DFT results

* O out-diffusion at Sc-terminated ScSi(010), axes c < a < b, 1.7 O atoms/nm², from its most stable site 2.15 to 4.3 Å deep to that up to 2.15 Å deep: rev-vdW-DF2 + harmonic transition-state theory (remark: not checked against measurements; run without spin, though it may be magnetic) log10 of the rate constant in s⁻¹ (200 °C) 0.7, log10 of the rate constant in s⁻¹ (300 °C) 2.8, log10 of the rate constant in s⁻¹ (400 °C) 4.3